r2SCAN+rVV10 gives the reaction C7H18NO3Si* + H* → C7H19NO3Si at a full inhibitor layer of (3-aminopropyl)triethoxysilane (bound by APTES + H* → SiC7H18NO2* + C2H6O; 1.7 per nm²) on amorphous HfO2 with 6.7 OH per nm² (1.19 nm² cell) (remark: one patch of a glass that a learned potential made; the reference surface relaxed to a lower form) an atoms-in-molecules (AIM) charge of the reacting H atom at the transition state of 0.63 e and an atoms-in-molecules (AIM) charge of the reacting N atom at the transition state of -1.11 e.